First-principles data

[r²SCAN] As5P, 2D form (remark: doubtful: it relaxed to a cell whose proportions differ from the given one's by over 8%): electron affinity = 3.8 eV
[DFT-LDA] Mg2Zn3S4Te [R3m] (remark: doubtful: the gap is so narrow that the bands may be inverted): hole mass (harmonic mean over directions) = 0.335 m_e
[HSE] CdPb4S5 [I4/mmm], -2% [100] uniaxial strain: calculated smallest direct gap = 1.267 eV, energy relative to the unstrained cell = 2.201 meV/atom, uniaxial stress, positive in tension = -1.302 GPa
[r²SCAN] Pb5MgSe3Te3 [P3m1]: volume = 31 Å³ per atom
[HSE06+D3(BJ)] C2H4FNS [P-1]: calculated smallest direct gap = 4.129 eV
[rVV10] CCl3F3Ge [C2/m], same cell size and shape as CCl3F3Si: hole mass (harmonic mean over directions) = 2.635 m_e
[SevenNet-0 (machine-learned potential)] In2Se [P-3m1]: energy relative to the Pnnm structure = -27.68 meV/atom
[GGA-PBEsol] GaAl2B2Sb5 [R3m], R3m order with 10% unlike pairs: energy relative to the R3m order with 20% unlike pairs = 1.790 meV/atom
[PET-MAD-S 1.6+D3(BJ) (machine-learned potential)] Sr2SnCl8 [C2/m]: lowest optical phonon at the zone centre (negative if imaginary) = 37.55 cm⁻¹
[HSE] hexagonal barium difluoride: mean electron mass = 0.59 electron masses
[HSE] Pd2AlGe [P21/c], same cell size and shape as Pd2AlSn: density of states within about 0.4 eV of the Fermi level = 0.259 states/eV per atom
[DD-RSH-CAM] SnSi5N8 [I-4]: calculated band gap = 5.4 eV
[GGA-PBEsol] Na2PdO3 [C2/m]: lowest optical phonon at the zone centre (negative if imaginary) = 131.5 cm⁻¹, mean electronic relative permittivity = 6.174, long-wavelength refractive index (mean over directions) = 2.485
[HSE03] Ba3Au2Zn2P4 [P-3m1], P = 8 GPa: calculated band gap = 0.0 eV
[DFT-LDA] Ir3Co2 [I4/mmm]: calculated band gap = 0.0 eV
[r²SCAN] Ag2ZnSiSe2Te2 [C2]: lattice constant a = 13.93 Å, lattice constant b = 5.828 Å, lattice constant c = 5.787 Å, density = 5.581 g/cm³, mean distance to the nearest neighbour = 2.476 Å, β of the conventional cell = 113.8 °